[PBEsol+DMFT] PtNi5 (No. 187), +0.75% equibiaxial strain in (0001): largest paramagnetic-state d-shell local moment at long times = 0.436 μ_B, maximum instantaneous local moment of a d shell = 1.051 μ_B, m*/m_band = 2.467
[PBEsol+DMFT] Fe4Al3 (No. 139), +4.5% uniaxial strain parallel to [001]: largest paramagnetic-state d-shell local moment at long times = 1.512 μ_B, maximum instantaneous local moment of a d shell = 2.194 μ_B, m*/m_band = 3.601
[PBEsol+DMFT] SrCo3Al2 (No. 191): largest paramagnetic-state d-shell local moment at long times = 0.622 μ_B, maximum instantaneous local moment of a d shell = 1.450 μ_B, m*/m_band = 2.373
[PBEsol+DMFT] Sm2Rh6BC (No. 225): largest paramagnetic-state d-shell local moment at long times = 0.073 μ_B, maximum instantaneous local moment of a d shell = 1.232 μ_B, m*/m_band = 1.160